orthorhombic AlAs2Ga3P2 (#25), at 1 GPa | r2SCAN+D3(BJ) | softest optical mode frequency at q = 0 (negative if unstable) 73.69 1/cm | relative permittivity εr (electronic contribution, averaged over directions) 9.450 | directionally averaged long-wavelength refractive index 3.074
rhombohedral Ba2LaO6Ru (#148), +1.5% biaxial strain in the (0001) plane | DFT (PBEsol) (remark: not the ground state; without LO-TO splitting) | highest phonon wavenumber at q = 0 (without LO–TO splitting) 711 1/cm
triclinic Ga2SSe (#1) | r2SCAN+D3(BJ) | average volume per atom 23.1 A^3/atom
cubic CSc3Si (#221) | OFR2 | average volume per atom 17.1 A^3/atom
rhombohedral As2Au3H3La3Sb (#146) | revTPSS (remark: doubtful: it includes the strain energy of another functional's geometry) | E_f -0.75 eV/atom
Nb3WO8 (Pm-3m) | r2SCAN-L | near-Fermi-level density of states (DOS, window half-width ≈ 0.4 eV) 1.159 states/eV per atom
rhombohedral ZnZrF6 (zinc hexafluorozirconate) (#148) | DFT (PBEsol) (remark: without LO-TO splitting) | highest phonon wavenumber at q = 0 (without LO–TO splitting) 652 1/cm
monoclinic Ge3PbSi3Sn (#6), +1% biaxial strain in the (001) plane | PET-OMAD-S (machine-learned potential) | E(ε) − E(0) 1.748 meV/atom | mean biaxial stress (tension positive) 1.129 GPa
monoclinic Ag3Se2Te4Tl3 (#12) | DFT (r2SCAN) | E_f -0.14 eV/atom
tetragonal Cu2NaPSe4 (#121) | DFT (LDA) | directional harmonic mean hole mass ⟨1/mh*⟩⁻¹ 0.642 m_e
orthorhombic MoS3 (molybdenum trisulphide) (#74), +1% biaxial strain in the (001) plane | hybrid DFT (HSE06) | average volume per atom 19.1 A^3/atom
tetragonal CoNi3Sc6Zn2 (#107), +1.6% biaxial strain in the (001) plane | MACE-MPA-0 (machine-learned potential) | softest optical mode frequency at q = 0 (negative if unstable) 57.50 1/cm
hexagonal CdSiSr (#194) | DFT (PBEsol) | elastic stiffness coefficient c33 48.39 GPa | elastic stiffness coefficient c44 34.05 GPa | Poisson's ratio (Hill) 0.211 | polycrystalline longitudinal elastic wave velocity vl 4.327 km s⁻¹ | speed of sound (shear waves, polycrystal) 2.619 km s⁻¹ | Debye temperature ΘD from the average sound velocity 292.7 K
monoclinic Ag2CdGeS3Se (#8) | DFT (PBEsol) | highest phonon frequency at q = 0 for the cell used in the calculation 359.3 1/cm | ΔH_mix relative to Ag2CdGeS4 (I-42m) and Ag2CdGeSe4 (I-42m) 1.519 meV/atom
monoclinic AuClI2Na4 (#10) | hybrid DFT (HSE06) | theoretical energy band gap 2.87 eV
cubic AtClH8N2 (#216), at 1.5 GPa | r2SCAN+D3(BJ) | softest optical mode frequency at q = 0 (negative if unstable) 91.92 1/cm | relative permittivity εr (electronic contribution, averaged over directions) 3.276 | directionally averaged long-wavelength refractive index 1.810 | birefringence (ne − no) 0.000